Q: What does PBEsol give for a N-on-O substitution (N_O) (site 3 of 3) in TiV3O8 (space group Cmmm) (substitution level 1/16)?
A: The substitution energy E_sub is 3.19 eV.

Q: What does PBE give for InSbNi2O6 (space group R3) (remark: not the ground state)?
A: The theoretical electronic gap between occupied and empty levels is 0.104 eV.